r2SCAN meta-GGA gives ThMgPd2Ge2 [P-3m1] a reflectance trough wavelength of 660 nm and a dip reflectance of 40 %.
r2SCAN meta-GGA gives SrMg₂GaGe [I4mm, No. 107] a reflectance trough wavelength of 400 nm and a dip reflectance of 43 %.
r2SCAN meta-GGA gives Mg5Rh2Ag [Pbam] a reflectance trough wavelength of 480 nm and a dip reflectance of 49 %.
r2SCAN meta-GGA predicts that Fe5Co3 [Immm] has a reflectance trough wavelength of 480 nm and a dip reflectance of 50 %.
r2SCAN meta-GGA gives MgIrZnSi [P-6m2] a reflectance trough wavelength of 470 nm and a dip reflectance of 43 %.
r2SCAN meta-GGA predicts that BiSc3N2 [P63/mmc] has a reflectance trough wavelength of 420 nm and a dip reflectance of 29 %.
r2SCAN meta-GGA gives Y2Ni2Ir2P3 [I-4m2] a reflectance trough wavelength of 550 nm and a dip reflectance of 43 %.
r2SCAN meta-GGA gives LaMgPd2Ga [I-4m2] a reflectance trough wavelength of 460 nm and a dip reflectance of 41 %.